crystal	space group	system	functional	remark	result
reaction chain-C6* → 2 CCC* on Si-terminated MnP-type RhSi(011) (axes b < a < c)	-	chain-C6: a chain of bare carbon atoms	harmonic transition-state theory on RPBE//rev-vdW-DF2	-	log10 of the rate constant of the forward reaction in s⁻¹ at 200 °C -5.1; log10 of the rate constant of the forward reaction in s⁻¹ at 300 °C -2.0; log10 of the rate constant of the forward reaction in s⁻¹ at 400 °C 0.1; log10 of the reverse rate coefficient in s⁻¹ per surface site at 300 °C, for unit coverages of the reacting species 9.3
orthorhombic Hf0.5Zr0.5O2 between TiN(111) electrodes with 5.6 more O per nm²	-	interstitial H (2.5 Å into the orthorhombic Hf0.5Zr0.5O2 from the electrode's outer plane that the polarization points towards; nearest its centre are H at 0.0 Å, Hf at 2.0 Å and Hf at 2.0 Å) in a stack	PBEsol on r2SCAN geometries	atoms' shifts narrowly missed their lab check; one small model of the interface; the oxide has a head-to-head domain wall	defect-induced ΔE$_B$(Hf 4f) (initial state, one atom 2.0 Å from the defect center, lower of 2 distinct values there) -0.41 eV; initial-state Hf 4f core-level shift (CLS) in binding energy due to the defect for a single atom at 2.0 Å from its centre (higher in value of 2 inequivalent sites there) -0.27 eV; change in initial-state O 1s binding energy caused by the defect at one atom 2.1 Å from its centre -0.40 eV; change in initial-state O 1s binding energy caused by the defect at one atom 2.2 Å from its centre -0.20 eV; defect-induced ΔE$_B$(O 1s) (initial state, one atom 2.3 Å from the defect center, lower of 2 distinct values there) -0.09 eV; mean initial-state O 1s core-electron binding energy shift (ΔCEBE) induced by the defect on 2 atoms lying 2.3 Å from its centre, the higher in value of 2 classes at that radius 0.01 eV
silicon dangling bond with two O back-bonds and one Si back-bond near the SiO$_2$/Si(001) interface (model no. 2)	-	0.9 Å into the amorphous SiO2 from interface 1, total charge -1, reaction: Si-H + H in a bond of the channel → bare Si + H2	HISS	one path at one site in one model; the bonds that change differ from those named; an end point may not be fully relaxed; the same calculation in HSE06 missed its lab check	energy of the initial state relative to the neutral dangling bond alone, H2 in the gas and an electron at the conduction edge of Si 0.02 eV
bare W(110) surface	-	ordered monolayer of the amine C10H6F17N (R-NH2 → RNH2*, R = 1H,1H,2H,2H-perfluorodecyl), molecules packed at 3.54 per nm², 1 to a cell	rev-vdW-DF2	not checked against measurements	grafting energy per molecule from the vapour onto the ungrafted surface (favourable when negative) -1.88 eV; SAM formation energy per area vs the unfunctionalized surface and gas-phase precursor (favorable when negative) -6.6 eV/nm²; substrate workfunction (WF) before SAM deposition 5.07 eV
gas-phase reaction Sn(hfac)2 + H2O → Sn(OH)(hfac) + Hhfac	-	hfac: hexafluoroacetylacetonato	transition-state theory on ωB97M(2)//PBE0-D3(BJ)	not checked against measurements; the saddle lies below the separated products; the barrier from the reactants' complex may be much higher	log10 of the effective first-order rate constant in s⁻¹ for 100 Pa of coreactant at 200 °C -2.7; log10 of the effective first-order rate constant in s⁻¹ for 100 Pa of coreactant at 300 °C -1.9; log10 of the effective first-order rate constant in s⁻¹ for 100 Pa of coreactant at 400 °C -1.3
p(2×2) buckled-dimer reconstruction of clean Si(100)	-	band of the Hf-N stretch of N bonded to two C and Hf (mixed with the rock of CH3 bonded to C; skeletal bend at N bonded to two C and Hf; 2 modes per cell) at the reacting site after the step Hf(NEtMe)4 → Hf(NEtMe)3* + NEtMe*, 1.2 nm² per periodic cell	r2SCAN+rVV10	not checked against measurements; this method's intensities are noisy on Si and Ge, and weak ones by twofold or more; the product may have lower forms	absolute IR intensity A per cell (E-field perpendicular to the surface) 4.2 km/mol
Si2N2O	Cmc21	Cu on Si's site, charge +1, spin 2, about C1 symmetry, nucleus: O with 1 Si at 1.61 Å and 1 Cu at 1.78 Å, 1.78 Å from the atom with the most spin	PBEsol on HSE06 geometries	-	isotropic ¹⁷O HFCC -7.14 MHz; ¹⁷O anisotropic hfi parameter (A∥ − a)/2 5.28 MHz; Voronoi spin population of the atom 0.297 electrons
beta-Si$_3$N$_4$	-	$\mathrm{C_{Si}}$-$\mathrm{H_{i}}$ pair, charge +1, C1 symmetry, local vibrational mode: the 3rd highest of 5, shared by the defect's C and H	DFT (r2SCAN)	-	tilt of the defect H atom's oscillation direction away from the c-axis 89 degrees